When an O atom (bonded to C and Hf) of intact adsorbed Hf(OMe)4 on bare Mo(110) (coverage 0.89 per nm²) is calculated with r²SCAN+rVV10, the internuclear distance of the oxygen-carbon bond is 1.40 Å, the internuclear distance of the oxygen-hafnium bond is 1.92 Å and the height above the topmost non-hydrogen atom of the adsorbate-free surface is 4.0 Å.
We ran r²SCAN+rVV10 on an O atom (bonded to C, and to Ti of the surface; one of 2 alike) of intact adsorbed CO2 on clean TiN(100) (coverage 0.86 per nm²) and found that its internuclear distance of the oxygen-carbon bond is 1.27 Å, its oxygen–titanium bond distance to the surface is 2.21 Å and its height above the topmost non-hydrogen atom of the adsorbate-free surface is 1.9 Å.
When the Ti_Si–Oᵢ center in 4H-SiC [P6₃mc] (4H polytype, charge 0, Cs symmetry) is calculated with RPBE at r²SCAN's lattice (remark: the structure may be metastable in r2SCAN), the bond length r(O–C) in the defect centre is 1.408 Å.
When an O atom (in C4H11HfO3; bonded to C and Hf; one of 2 alike) of the adsorbed product of the step O-Hf(OEt)3* + H2O → O-Hf(OH)(OEt)2* + EtOH (earlier: Hf(OEt)4 monomer binds at O-H and loses OEt as EtOH) on (101) face of alpha-cristobalite SiO₂ carrying 4.9 hydroxyls per square nanometre as single silanols (coverage 0.61 per nm²) is calculated with r²SCAN+rVV10 (remark: the product may have lower forms), the internuclear distance of the oxygen-carbon bond is 1.41 Å, the internuclear distance of the oxygen-hafnium bond is 1.90 Å and the height above the topmost non-hydrogen atom of the adsorbate-free surface is 2.5 Å.
When an O atom (in CO2; bonded to C, and to Si of the surface) of reacted CO2 (inserted into a surface Si-Si bond) on H-terminated Si(100)-(2×1) (one H per dimer atom) (coverage 0.85 per nm²) is calculated with r²SCAN+rVV10 (remark: other products may be lower), the internuclear distance of the oxygen-carbon bond is 1.36 Å, the oxygen–silicon bond distance to the surface is 1.67 Å and the height above the topmost non-hydrogen atom of the adsorbate-free surface is 1.3 Å.
We ran r²SCAN+rVV10 on an O atom (in C2H3O2; bonded to C, and to Hf of the surface) of reacted acetic acid (split into C2H3O2 (on Hf) and H (on O)) on hydroxylated m-HfO₂(-111) with 2.3 terminal OH, 2.3 bridging OH and 2.3 H₂O per nm² (coverage 0.76 per nm²) (remark: other products may be lower) and found that its internuclear distance of the oxygen-carbon bond is 1.27 Å, its oxygen–hafnium bond distance to the surface is 2.14 Å and its height above the topmost non-hydrogen atom of the adsorbate-free surface is 0.2 Å.
We ran r²SCAN+rVV10 on an O atom (bonded to C) of intact adsorbed CO on pristine α-Al₂O₃(0001) (coverage 0.73 per nm²) and found that its internuclear distance of the oxygen-carbon bond is 1.12 Å and its height above the topmost non-hydrogen atom of the adsorbate-free surface is 3.5 Å.
We ran r²SCAN+rVV10 on an O atom (in C2H5O; bonded to C, and to Al and Ru of the surface) of reacted Si(OEt)4 (split into C6H15O3Si (on Al and Ru) and C2H5O (on Al and Ru)) on clean RuAl(110) (coverage 1.00 per nm²) (remark: other products may be lower) and found that its internuclear distance of the oxygen-carbon bond is 1.43 Å, its oxygen–aluminum bond distance to the surface is 1.83 Å, its oxygen–ruthenium bond distance to the surface is 2.28 Å and its height above the topmost non-hydrogen atom of the adsorbate-free surface is 1.6 Å.
When an O atom (bonded to C, and to W of the surface) of intact adsorbed Mo(CO)6 on bare W(110) surface (coverage 0.88 per nm²) is calculated with r²SCAN+rVV10 (remark: at best metastable, as a reacted form is lower), the internuclear distance of the oxygen-carbon bond is 1.28 Å, the oxygen–tungsten bond distance to the surface is 2.11 Å and the height above the topmost non-hydrogen atom of the adsorbate-free surface is 2.2 Å.